Task: estimate the r2SCAN+SOC result for the (010) Bi₃Y₆TeSe₂ surface (space group C2/m, No. 12) (thickness t = 19.2 Å).
Answer: E_surf 0.97 J/m²

Q: What does vdW-DF2 give for the (010) Al₂Ni₂Ru₃Ti₃ surface (space group Amm2, No. 38) (thickness t = 8.3 Å) (remark: doubtful: it includes the strain energy of another functional's geometry)?
A: The E_surf is 1.62 J/m².

Task: estimate the DFT (r2SCAN) result for the (010) Sn₅SrTe₆ surface (space group C2/m, No. 12) (thickness t = 20.2 Å).
Answer: E_surf 0.31 J/m²

Q: What does hybrid DFT (HSE06) give for the (010) NiIr₂ surface (space group Immm, No. 71) (thickness t = 12.9 Å) (remark: doubtful: it includes the strain energy of another functional's geometry)?
A: The E_surf is 3.04 J/m².

Q: What does DFT (r2SCAN) give for the (110) surface of ZrAuGa (space group F-43m) (8.8 Å film)?
A: The E_surf is 1.90 J/m².

Q: What does vdW-DF give for the (11-20) Al₂Cu₃NiHf₂ surface (space group P3m1, No. 156) (thickness t = 8.3 Å) (remark: doubtful: it includes the strain energy of another functional's geometry)?
A: The E_surf is 1.93 J/m².

Q: What does DFT (PBEsol) give for the (100) Ga₂Co₂Sr surface (space group I4/mmm, No. 139) (thickness t = 6.2 Å)?
A: The E_surf is 1.46 J/m².

Task: estimate the BEEF-vdW result for the (11-20) NiSrH₆ surface (space group R-3m, No. 166) (thickness t = 9.3 Å) (remark: doubtful: it includes the strain energy of another functional's geometry).
Answer: E_surf 0.61 J/m²

Q: What does hybrid DFT (HSE06) give for the (010) Ga₄Sc₂La surface (space group Immm, No. 71) (thickness t = 8.3 Å) (remark: doubtful: it includes the strain energy of another functional's geometry)?
A: The E_surf is 1.43 J/m².

Q: What does DFT (PBEsol) give for the (100) surface of TiTa (space group P4/nmm) (4.9 Å film)?
A: The E_surf is 2.16 J/m².

Q: What does hybrid DFT (HSE06) give for the (100) CuIr₂La₂ surface (space group Immm, No. 71) (thickness t = 8.6 Å) (remark: doubtful: it includes the strain energy of another functional's geometry)?
A: The E_surf is 1.11 J/m².

Task: estimate the DFT (r2SCAN) result for the (100) Al₂BP₂As surface (space group I-4m2, No. 119) (thickness t = 7.3 Å).
Answer: E_surf 0.85 J/m²